{"compound": "La3NiO4", "space_group": "Cmmm", "method": "r2SCAN", "magnetic moment per atom [μB per atom]": 0.0}
{"compound": "Nb3Mn", "space_group": "Cmmm", "method": "r2SCAN", "average volume per atom [Å³/atom]": 17}
{"compound": "TiWMn2", "space_group": "Fm-3m", "system": "(110) facet, NSP calculation", "method": "r2SCAN", "electron work function [eV]": 4.8}
{"compound": "In2CrTe6", "space_group": "P2/m", "method": "r2SCAN+rVV10", "mass density [g/cm3]": 6.11, "energy above the convex hull of competing phases [meV/atom]": 129, "cohesive energy per atom [eV atom⁻¹]": 2.91, "N(E_F) [per eV per atom]": 0.21}